formula  space group  functional  V/N [Å³/atom]
MoTe3SeI  P-1  rev-vdW-DF2  31.0
Au3CuNa2  R-3m  DFT-r2SCAN  18.8
YThTe4Cl  I4mm  r²SCAN+rVV10  29.4
parkerite-type Bi2Rh3Se2  -  DFT-PBEsol  20.3
Mo2SnTi  P4_2/mmc  DFT-r2SCAN  16.7
LaZnSbO  P4/nmm  DFT-r2SCAN  21.5
AgBiO2  P2_1/m  DFT-r2SCAN  17.9
Cu3SbTe4  I-42m  DFT-r2SCAN  27.9
B2O6SnZn  R-3  DFT-r2SCAN  9.6
LaScSb  I4/mmm  DFT-r2SCAN  29.0
CuGeNa3S4  C2  rev-vdW-DF2  22.5
Li3Sc3AlGe2  P-62m  DFT-r2SCAN  18.1